Within HSE06, Te substituting for Mg in bridgmanite (MgSiO3) [Pnma] (1 in 8) is found to have a cell parameter a of 4.971 Å, a b of 6.938 Å, a c of 4.897 Å, a ⟨dNN⟩ (dopant site, 8-fold coordination) of 2.451 Å and a ΔV/V (per-atom volumes) of 4.458 %.

Within HSE06, chalcopyrite AgGaSe2 [I-42d] is found to have a cell parameter a of 6.028 Å and a c of 11.07 Å. In the lab, it shows a = 5.985, c = 10.9 Å (chalcopyrite, 298 K).

Within r2SCAN, B substituting for Si in TiSiC2 [P3m1] (1 in 9) is found to have a cell parameter a of 3.212 Å, a c of 5.132 Å, a ⟨dNN⟩ (dopant site, 4-fold coordination) of 1.782 Å and a ΔV/V (per-atom volumes) of -1.708 %.

A substitutional Pt impurity at the Pd site in CoO2Pd delafossite (25% Pt) was studied in r2SCAN, where its cell parameter a equals 2.825 Å, its c equals 17.77 Å, its ⟨dNN⟩ (dopant site, 2-fold coordination) equals 1.992 Å and its ΔV/V (per-atom volumes) equals 0.064 %.